First-principles data

compound	functional	remark	energy of dissociation at 0 K [eV]
InFCl⁺ → Cl⁺ + InF in the gas phase	ωB97M-V//ωB97X-D3(BJ)	not checked against measurements	6.23
the gas-phase dissociation GeCl3(OtBu)⁻ → GeCl2(OtBu) + Cl⁻	ωB97M-V//ωB97X-D3(BJ)	not checked against measurements	1.85
gas-phase dissociation SiH(OEt)2⁻ → Si(OEt)2 + H⁻	ωB97M-V//ωB97X-D3(BJ)	not checked against measurements	2.21
H loss from SnHBr3⁺ to give SnBr3⁺ in the gas phase	ωB97M-V//ωB97X-D3(BJ)	not checked against measurements	0.97
gas-phase dissociation RhMe(CO)3⁺ → RhMe(CO)2⁺ + CO	ωB97M-V//ωB97X-D3(BJ)	not checked against measurements	1.03
gas-phase dissociation SnMe(NMe2)3⁻ → SnMe(NMe2)2 + NMe2⁻	ωB97M-V//ωB97X-D3(BJ)	not checked against measurements	2.12
cleavage of free InH2(NH2)⁺ into InH2 and NH2 with the charge remaining on InH2	ωB97M-V//ωB97X-D3(BJ)	not checked against measurements	1.38
gas-phase Fe⁻ formation from Fe(C6H6)⁻ by C6H6 elimination	ωB97M-V//ωB97X-D3(BJ)	not checked against measurements; unsure, as CCSD(T) disagrees; a ground state's spin is unsure; spin-contaminated	0.42